Calculated properties

compound, system, method, length of the new Zn-P bond in the product [Å], length of the new C-Ga bond in the product [Å]
clean GaP(001)-(2×4) mixed-dimer reconstruction, "reaction Zn(C2H5)2(g) → ZnC2H5* + C2H5* (dissociative adsorption; ZnC2H5 goes to the P atom and C2H5 to the Ga atom) at the two atoms of one dimer (bare Ga and bare P), lateral cell size 2.36 nm²", r2SCAN+rVV10, 2.23, 1.99